Computed values

| Compound | Space group | Functional | Calculated energy band gap [eV] |
|---|---|---|---|
| NbNi2 | Cmcm | HSE | 0.0 |